{"compound": "tetragonal BaO2", "space_group": "I4/mmm, tetragonal", "method": "PBEsol, of the electrons alone, at long wavelengths", "refractive index": 1.917, "linear birefringence": 0.067, "expt.": "refractive index = 1.775 (at 589 nm, middle principal value)"}
{"compound": "Cs3 F6 In1", "space_group": "Fm-3m, cubic", "method": "r²SCAN, of the electrons alone, at long wavelengths", "refractive index": 1.477, "linear birefringence": 0.000}
{"compound": "Ca1 Na2 O4 Si1", "space_group": "P213, cubic", "method": "r²SCAN, of the electrons alone, at long wavelengths", "refractive index": 1.636, "linear birefringence": 0.000, "expt.": "refractive index = 1.6 (single crystal, at 589 nm, 298 K)"}
{"compound": "Cs1 Mo1 Nb1 O6", "space_group": "Ima2, orthorhombic", "method": "r²SCAN, of the electrons alone, at long wavelengths", "refractive index": 2.150, "linear birefringence": 0.199}
{"compound": "Mg6SbPN2", "space_group": "I4/mmm", "method": "r²SCAN, of the electrons alone, at long wavelengths", "refractive index": 2.999, "linear birefringence": 0.012}
{"compound": "O6 Pd1 V2", "space_group": "P-1, triclinic", "method": "r²SCAN, of the electrons alone, at long wavelengths", "refractive index": 2.841, "linear birefringence": 0.429}
{"compound": "Ge1 Hg1 Te4 Tl2", "space_group": "I-42m, tetragonal", "method": "r²SCAN, of the electrons alone", "refractive index": 3.762, "linear birefringence": 0.189}
{"compound": "Be3 O4 Sr1", "space_group": "R3, rhombohedral", "method": "r²SCAN, of the electrons alone, at long wavelengths", "refractive index": 1.732, "linear birefringence": 0.022}
{"compound": "K2Pb2O3", "space_group": "I213", "method": "r²SCAN, of the electrons alone, at long wavelengths", "refractive index": 2.165, "linear birefringence": 0.000}
{"compound": "I2 Pb1", "space_group": "P-3m1, trigonal", "method": "LDA, of the electrons alone", "refractive index": 2.650, "linear birefringence": 0.286, "expt.": "refractive index = 2.7"}
{"compound": "Ca1 F6 Pb2", "space_group": "P-62m, hexagonal", "method": "r²SCAN, of the electrons alone, at long wavelengths", "refractive index": 1.820, "linear birefringence": 0.040}
{"compound": "cubic CdSe", "space_group": "F-43m, cubic", "method": "r²SCAN, of the electrons alone", "refractive index": 2.562, "linear birefringence": 0.000, "expt.": "CdSe (phase not stated): refractive index = 2.45 (over 1-8 um); CdSe (wurtzite, P63mc): size of the birefringence = 0.019 (single crystal)"}
{"compound": "Na2 S4 W1", "space_group": "I-42m, tetragonal", "method": "r²SCAN, of the electrons alone, at long wavelengths", "refractive index": 2.029, "linear birefringence": 0.017}
{"compound": "O5 Ta2", "space_group": "Cmmm, orthorhombic", "method": "r²SCAN, of the electrons alone, at long wavelengths", "refractive index": 2.210, "linear birefringence": 0.358, "expt.": "O5 Ta2 (phase not stated): refractive index = 2.24 (single crystal, at 514.5 nm)"}
{"compound": "Al1 Mg3 N3", "space_group": "R3m, rhombohedral", "method": "r²SCAN, of the electrons alone, at long wavelengths", "refractive index": 2.153, "linear birefringence": 0.102}
{"compound": "LiHgSbS3", "space_group": "Cc", "method": "r²SCAN, of the electrons alone", "refractive index": 2.762, "linear birefringence": 0.151}
{"compound": "K2W4O13", "space_group": "P6", "method": "r²SCAN, of the electrons alone, at long wavelengths", "refractive index": 2.099, "linear birefringence": 0.007}
{"compound": "Na2 O4 Te1", "space_group": "P2/c, monoclinic", "method": "r²SCAN, of the electrons alone, at long wavelengths", "refractive index": 1.628, "linear birefringence": 0.230}
{"compound": "C2 Cs2 N7 Na3", "space_group": "Fmm2, orthorhombic", "method": "PBEsol, of the electrons alone, at long wavelengths", "refractive index": 1.755, "linear birefringence": 0.053}
{"compound": "CuPaCl6", "space_group": "R-3", "method": "r²SCAN, of the electrons alone, at long wavelengths", "refractive index": 2.297, "linear birefringence": 0.105}
{"compound": "Ce1 N4 Zr2", "space_group": "R-3m, rhombohedral", "method": "r²SCAN, of the electrons alone", "refractive index": 3.238, "linear birefringence": 0.168}
{"compound": "Be1 Br4 Ca1", "space_group": "Cmcm, orthorhombic", "method": "r²SCAN, of the electrons alone", "refractive index": 1.754, "linear birefringence": 0.026}
{"compound": "KNa(N3)2", "space_group": "P4/mcc", "method": "PBEsol, of the electrons alone, at long wavelengths", "refractive index": 1.648, "linear birefringence": 0.270}
{"compound": "cubic ScF3", "method": "r²SCAN, of the electrons alone, at long wavelengths", "refractive index": 1.456, "linear birefringence": 0.000, "expt.": "refractive index = 1.401 (at 589 nm, only one index listed)"}